1. Sc2SiAs (#63): r2SCAN meta-GGA permittivity at 633 nm (ε1) 10, permittivity at 633 nm (ε2) 12
2. L21 SnMnPd2: r2SCAN meta-GGA permittivity at 633 nm (ε1) -4.1, permittivity at 633 nm (ε2) 7.5